Relaxed structures from a DFT study of a free-standing 2.23 nm thick (0001) film of Re (P63/mmc); 10 atomic layers

They can include metastable forms, forms that only their symmetry keeps from distorting, and reference structures, such as a clean host or a free molecule. Many lattices were held, and may come from another functional.

A film (10 Re atoms), relaxed in PBEsol:
10
Lattice="2.7583 0 0 1.3791 2.3887 0 0 0 35.1" pbc="T T F"
Re 2.758 1.592 7.652
Re 1.379 0.796 9.734
Re 2.758 1.592 12.029
Re 1.379 0.796 14.189
Re 2.758 1.592 16.463
Re 1.379 0.796 18.637
Re 2.758 1.592 20.911
Re 1.379 0.796 23.071
Re 2.758 1.592 25.366
Re 1.379 0.796 27.448

A film (10 Re atoms), relaxed in r2SCAN:
10
Lattice="2.7583 0 0 1.3791 2.3887 0 0 0 35.1" pbc="T T F"
Re 2.758 1.592 7.595
Re 1.379 0.796 9.678
Re 2.758 1.592 12.002
Re 1.379 0.796 14.158
Re 2.758 1.592 16.467
Re 1.379 0.796 18.633
Re 2.758 1.592 20.942
Re 1.379 0.796 23.098
Re 2.758 1.592 25.422
Re 1.379 0.796 27.505
